{"compound": "La2Ir4Ga3Sn", "space_group": "P-4m2", "method": "r2SCAN meta-GGA", "unscreened plasma energy of free electrons [eV]": 3.77, "least unscreened plasma energy over polarisations [eV]": 2.87, "lowest plasmon [eV]": 13.40, "plasmonic quality −ε1/ε2 at 633 nm": 0.04, "sunlight absorbed by an opaque piece [%]": 43, "daylight through a 10 nm film [%]": 23}
{"compound": "RhPdCuAl", "space_group": "F-43m", "method": "r2SCAN meta-GGA", "unscreened plasma energy of free electrons [eV]": 5.21, "lowest plasmon [eV]": 17.61, "plasmonic quality −ε1/ε2 at 633 nm": 0.06, "sunlight absorbed by an opaque piece [%]": 41, "daylight through a 10 nm film [%]": 24, "mean interband ε2 from 800 to 2500 nm": 24}
{"compound": "BaPtBi2", "space_group": "Cmmm", "method": "r2SCAN+rVV10", "unscreened plasma energy of free electrons [eV]": 2.73, "least unscreened plasma energy over polarisations [eV]": 2.35, "lowest plasmon [eV]": 10.38, "sunlight absorbed by an opaque piece [%]": 49, "daylight through a 10 nm film [%]": 30, "width of hyperbolic range [eV]": 0.00}
{"compound": "Nb4SnB2P", "space_group": "P-6m2", "method": "r2SCAN meta-GGA", "unscreened plasma energy of free electrons [eV]": 3.55, "least unscreened plasma energy over polarisations [eV]": 3.44, "lowest plasmon [eV]": 19.87, "sunlight absorbed by an opaque piece [%]": 48, "daylight through a 10 nm film [%]": 22, "width of hyperbolic range [eV]": 0.00}